First-principles data

Q: What does DFT (PBEsol) give for ZrSnO4 (P2/c, No. 13)?
A: The shear modulus μ is 72 GPa and the E-modulus is 189 GPa.

Q: What does r2SCAN meta-GGA give for W2MoGe (P4/nmm)?
A: The shear modulus μ is 155 GPa and the E-modulus is 386 GPa.

Task: estimate the r2SCAN meta-GGA result for Bi3AsO6 (P-1, No. 2).
Answer: shear modulus μ 16 GPa and E-modulus 40 GPa

Task: estimate the r2SCAN meta-GGA result for Na2Lu4Si9ON16 (Cm, No. 8).
Answer: shear modulus μ 102 GPa and E-modulus 259 GPa

Task: estimate the r²SCAN+rVV10 result for InAlI4 (P21/m).
Answer: shear modulus μ 5 GPa and E-modulus 14 GPa

Task: estimate the r2SCAN meta-GGA result for Nb3Au (P4/mmm, No. 123).
Answer: shear modulus μ 49 GPa and E-modulus 134 GPa

Q: What does r2SCAN meta-GGA give for LaZr35 (P-6m2, No. 187)?
A: The shear modulus μ is 48 GPa and the E-modulus is 123 GPa.

Task: estimate the r2SCAN meta-GGA result for As3S4Cl (Pmn2_1, No. 31).
Answer: shear modulus μ 6 GPa and E-modulus 15 GPa

Q: What does DFT (PBEsol) give for CaLaRh2Al4 (P2_1/m, No. 11)?
A: The shear modulus μ is 41 GPa and the E-modulus is 104 GPa.

Task: estimate the r²SCAN+rVV10 result for CaBi2O6 (P-31m).
Answer: shear modulus μ 45 GPa and E-modulus 117 GPa

Task: estimate the r²SCAN+rVV10 result for Pb2MgCdTe2O12 (P-3, No. 147).
Answer: shear modulus μ 53 GPa and E-modulus 138 GPa

Q: What does r2SCAN meta-GGA give for CoPdPt2 (R-3m)?
A: The shear modulus μ is 91 GPa and the E-modulus is 241 GPa.

Q: What does r2SCAN meta-GGA give for KU2S2F4 (I4/mmm, No. 139)?
A: The shear modulus μ is 37 GPa and the E-modulus is 95 GPa.

Q: What does r2SCAN meta-GGA give for LiBiZn7Sn3O16 (P2, No. 3)?
A: The shear modulus μ is 60 GPa and the E-modulus is 158 GPa.

Q: What does r²SCAN+U give for Lu6FeV5O24 (I-4m2, No. 119)?
A: The shear modulus μ is 56 GPa and the E-modulus is 150 GPa.

Q: What does r2SCAN meta-GGA give for Zr4W3Re5 (Pm, No. 6)?
A: The shear modulus μ is 81 GPa and the E-modulus is 220 GPa.